Ga-site Mo in monoclinic gallium oxide (Ga sublattice position coordinated by 6 O atoms, mean separation 2.00 Å, total spin magnetization 0 μB (charge state +3), 1 μB (charge state +2), metastable state of the +3 defect) was studied in HISS, where its total mass-weighted distortion ΔQ (+3/+2) equals 2.88 amu^½ Å and its largest single-atom relaxation between charge states +3 and +2 equals 0.15 Å.

Cr on La's site in hexagonal La2O3 (space group P-3m1) (net spin 4 μB at charge -1 and 5 μB at charge -2, in a metastable form at charge -1) was studied in HISS (remark: one charge is never the lowest (negative U); the spin is unsure), where its total mass-weighted distortion ΔQ (-1/-2) equals 4.18 amu^½ Å and its largest single-atom relaxation between charge states -1 and -2 equals 0.41 Å.

Al-site Ge in zinc-blende aluminum arsenide (net spin moment: 0 μB for charge +1, 1 μB for charge 0) was studied in DFT (r2SCAN), where its total mass-weighted distortion ΔQ (+1/0) equals 1.68 amu^½ Å and its largest single-atom relaxation between charge states +1 and 0 equals 0.08 Å.

interstitial oxygen close to the interface of m-HfO2(001) with amorphous SiO2 (2.1 Å into the monoclinic HfO2 from interface 1, bonded to 1 O at charge +2, bonded to 1 Hf + 2 Si at charge -2) was studied in hybrid DFT (HSE06) (remark: one site in one model; a metastable level; includes a wider rearrangement of the stack; the defect moves or rebonds away from this site; its depth differs with its charge; this method missed its lab check; includes rebonding), where its mass-weighted distortion ΔQ (+2/+1) equals 14.4 amu^½ Å.

Within DFT (r2SCAN), a native N interstitial in wurtzite aluminum nitride (space group P63mc, hexagonal) (net spin moment: 2 μB for charge +1, 1 μB for charge 0) is found to have a total mass-weighted distortion ΔQ (+1/0) of 2.08 amu^½ Å and a largest single-atom relaxation between charge states +1 and 0 of 0.38 Å.

Within DD-r²SCAN, C-site N next to C-site O in 4H-silicon carbide (space group P63mc, hexagonal) (hh configuration (hexagonal C site + hexagonal C site), total magnetic moment 1 μB for q = +2 and 0 μB for q = +1, metastable configuration for q = +1) (remark: the pair isn't bound at some charges) is found to have a total mass-weighted distortion ΔQ (+2/+1) of 2.42 amu^½ Å and a largest single-atom relaxation between charge states +2 and +1 of 0.26 Å.

Within HISS, Hf-site W next to a Hf-site vacancy in m-hafnium oxide (net spin moment: 0 μB for charge 0, 1 μB for charge -1) (remark: one charge is never the lowest (negative U)) is found to have a total mass-weighted distortion ΔQ (0/-1) of 6.04 amu^½ Å and a largest single-atom relaxation between charge states 0 and -1 of 1.13 Å.

O_i near the a-ZrO2/a-Al2O3 interface (1.5 Å deep in a-Al2O3 from interface 1, coordination 1 Al + 3 Zr (q = +2), 3 Al + 1 Zr (q = -2)) was studied in hybrid DFT (HSE06) (remark: one site in one model; a metastable level; not converged with the cell's size; this method missed its lab check; includes rebonding), where its mass-weighted distortion ΔQ (0/-1) equals 17.5 amu^½ Å.

Within HISS, a substitutional Al dopant next to a substitutional Ga dopant in alpha-germanium (net spin moment: 1 μB for charge -1, 0 μB for charge -2) (remark: the pair isn't bound at some charges) is found to have a total mass-weighted distortion ΔQ (-1/-2) of 2.10 amu^½ Å and a largest single-atom relaxation between charge states -1 and -2 of 0.14 Å.

As substituting for In near the interface of HfO2 with In-terminated InAs(001) (3.5 Å into the InAs from interface 2, the lower cation-terminated (001) face of InAs against HfO2, at a site bonded to 4 As) was studied in hybrid DFT (HSE06) (remark: one site in one model; one charge is only metastable; this method missed its lab check; includes rebonding), where its mass-weighted distortion ΔQ (+2/0) equals 22.3 amu^½ Å.

Within hybrid DFT (HSE06), In-site Ti next to an In-site vacancy in bixbyite indium oxide (space group Ia-3, cubic) (first In site 6-coordinate by O, mean 2.18 Å, second In site 6-coordinate by O, mean 2.19 Å, spin-only moments 1 μB (charge -1) and 0 μB (charge -2), charge -1 in a higher-lying local minimum) (remark: one charge is never the lowest (negative U)) is found to have a total mass-weighted distortion ΔQ (-1/-2) of 2.89 amu^½ Å and a largest single-atom relaxation between charge states -1 and -2 of 0.17 Å.

Within DFT (r2SCAN), Sb on Hf's site in HfZrO4 (space group Pc) (net spin 0 μB at charge -3 and 1 μB at charge -4, in a metastable form at charge -4) (remark: one charge is never the lowest (negative U); the same atoms are lower as another defect; one charge would lose its carrier to a band) is found to have a total mass-weighted distortion ΔQ (-3/-4) of 4.21 amu^½ Å and a largest single-atom relaxation between charge states -3 and -4 of 0.27 Å.